Calculated properties

* pristine cobalt (0001) substrate, surface Co atom (bonded to 9 Co, and to Cl and Mo of the adsorbate; 0.1 Å above the adsorbate-free surface's top heavy atom; one of 2 alike) beside intact adsorbed MoOCl4, coverage 1.19 per nm²: r²SCAN on r²SCAN+rVV10 geometries (remark: at best metastable, as a reacted form is lower) Bader charge of Co (ground state) 0.14 e, Bader charge of Co (with the core hole, counting its charge) 0.01 e, local spin moment of Co (ground state) 1.84 μB, local spin moment of Co (with the core hole) 0.48 μB, range of the initial-state Co 2p3/2 shifts over the like atoms (highest less lowest) 0.17 eV
* HfC in Fm-3m, Co on C's site: DFT (r2SCAN) Bader charge of Co -0.97 e, magnetic moment of Co 1.53 μB, relaxation volume 10.6 Å³, shortest Co-Hf distance 2.50 Å
* additional Co atom in BPSG containing three B and two P atoms for every 14 Si atoms, charge 0, mean over cells: DFT (r2SCAN) (remark: the glass is a bond-switching model) Bader charge of Co (at the transition state of migration) 0.85 e, net spin moment (at the transition state of migration) 3 μB, distance from Co to its nearest atom (at the transition state of migration) 1.99 Å, strain energy of the glass (at the transition state of migration) 4.44 eV
* amorphous Y2Si2O7 with one added Co atom, charge +2, mean over cells' lowest sites: DFT (r2SCAN) (remark: a learned potential made the glass) Bader charge of Co 1.31 e, net spin moment 3 μB
* an extra Co atom in amorphous Zn2SiO4, charge -1, mean over cells' lowest sites: DFT (r2SCAN) (remark: a learned potential made the glass) Bader charge of Co 0.71 e, net spin moment 2 μB
* (111)-oriented CoSi2 with a bare surface ending in the atomic planes Si, Co, Si, surface Co atom (bonded to 7 Si, and to C of the adsorbate; 0.5 Å below the adsorbate-free surface's top heavy atom) beside intact adsorbed Co2(CO)8, coverage 0.91 per nm²: r²SCAN on r²SCAN+rVV10 geometries (remark: at best metastable, as a reacted form is lower) Bader charge of Co (ground state) -0.85 e, Bader charge of Co (with the core hole, counting its charge) -0.64 e
* hydroxylated monoclinic HfO2(-111), with 2.3 terminal OH and 2.3 bridging OH per nm², Co atom (in C2CoNO3; bonded to N and 2 C, and to O of the surface) of the adsorbed product of the step Co(CO)3(NO) → Co(CO)2(NO)* + CO, coverage 0.76 per nm²: r²SCAN on r²SCAN+rVV10 geometries (remark: the product may have lower forms; less sure, as electrons probably drifted into a level that the hole pulls down) Bader charge of Co (with the core hole, counting its charge) 0.61 e, adsorbate's gain of Bader electrons with the core hole (which overstates the charge transfer) 0.22